- amorphous HfO2 surface bearing 6.7 OH groups per nm², reaction O-H* + ZrCl4 → O-ZrCl3* + HCl at a full inhibitor layer of aniline (bound by aniline + OH* → C6H6N* + H2O; 4.2 per nm²), slab cell with a surface area of 1.19 nm²: r2SCAN+rVV10 (remark: one patch of a glass that a learned potential made) dTS(H–Cl), reacting atoms 1.45 Å, min of the two reacting Zr-O distances at the TS 2.11 Å, longer of the two Zr-O distances involved in the reaction at the transition state 2.21 Å, dTS(O–H), reacting atoms 1.32 Å, dTS(Zr–Cl), reacting atoms 3.36 Å
- bare (100) face of TiN, MoO2Cl2 adsorbed on a full inhibitor layer of iodoethane (bound by EtI → C2H5* + I*; 1.7 per nm²), less one molecule per cell,, slab cell with a surface area of 1.78 nm²: transition-state theory on rev-vdW-DF2//r2SCAN+rVV10 (remark: not checked against measurements; its electronic state is in doubt; the inhibitors move aside, over an unknown barrier; with estimated vibrations) Ea(molecular desorption, 400 °C) in the Arrhenius rate law 3.80 eV, lg(k_des/s⁻¹), molecular desorption, T = 250 °C -17.5, lg(k_des/s⁻¹), molecular desorption, T = 400 °C -9.3, lg(k_des/s⁻¹), molecular desorption, T = 550 °C -4.1
- bare W(110) surface, reaction C4H9S* + H2O → BuSH + OH* at a full inhibitor layer of butanethiol (bound by BuSH → C4H9S* + ½ H2; 6.1 per nm²), supercell area 1.48 nm², p_gas = 10 Pa: transition-state theory on r2SCAN+rVV10 (remark: this method missed its lab check on layers' densities and losses) log10 of the backward rate constant (s⁻¹) at 250 °C 11.6, Arrhenius activation energy for desorption of the gaseous product at 250 °C 1.08 eV, log10 of the attempt frequency for desorption of the volatile product in s⁻¹ at 250 °C 18.7, log10(k_des/s⁻¹) of the gaseous product at 250 °C 8.3, log10 of the reaction probability per impingement at T = 250 °C -11.4
- amorphous SiO2 surface bearing 4.1 OH groups per nm², reaction CCTBA → Co2(CO)5(C6H10)* + CO (CCTBA = dicobalt hexacarbonyl tert-butylacetylene) at a full inhibitor layer of (dimethylamino)trimethylsilane (bound by SiMe3(NMe2) + H* → SiC3H9* + C2H7N; 2.8 per nm²), less one molecule per cell,, supercell area 1.45 nm², p_gas = 10 Pa: transition-state theory on optB88-vdW//r2SCAN+rVV10 (remark: not checked against measurements; from a constrained structure, not a true saddle; one patch of a glass that a learned potential made; the slab has a lower form; with estimated vibrations) log10 of the net rate per site in s⁻¹ at 150 °C, ignoring competing reactions -5.3, log10 of the net rate per site in s⁻¹ at 250 °C, ignoring competing reactions -4.4, log10 of the net rate per site in s⁻¹ at 350 °C, ignoring competing reactions -3.7